{"compound": "CaPb₂Te₃", "space_group": "P3̄m1, No. 164", "system": "neutral helium in an interstitial position (Heᵢ), 24-atom cell", "method": "r2SCAN+rVV10", "theoretical largest eigenvalue gap in the neighborhood of the Fermi level [eV]": 1.509, "theoretical ε(lowest unoccupied) − ε(highest occupied) [eV]": 1.509}
{"compound": "PbSi₂C₃", "space_group": "P3m1, No. 156", "system": "neutral vacancy on the carbon sublattice (V_C) (site 4 of 6), 36-atom cell", "method": "r²SCAN", "average displacement of first-nearest-neighbor atoms away from the defect site [angstrom]": -0.032, "maximum host-atom displacement [angstrom]": 0.353}